Simulation summary

| crystal | space group | functional | Lu spin magnetic moment m_s [μ_B] | Co spin magnetic moment m_s [μ_B] |
|---|---|---|---|---|
| intermetallic LuCo3 | R-3m | vdW-DF-cx | 0.15 | 1.48 |